{"compound": "GaN (gallium(III) nitride)", "space_group": "F-43m", "system": "slip by 1/2[1-10] on (111), shuffle-set slip", "method": "r2SCAN meta-GGA", "length of the slip vector, b [Å]": 3.181}
{"compound": "gas-phase reaction CH3C(O)CHCCH2 → CH3CO + CH2CCH", "method": "a collision-limit estimate on CCSD(T)//PBE0-D3(BJ) with Lindemann falloff", "remark": "not checked against measurements", "lg(k_upper / s⁻¹) at 300 °C, 100 Pa of N2": -9.1}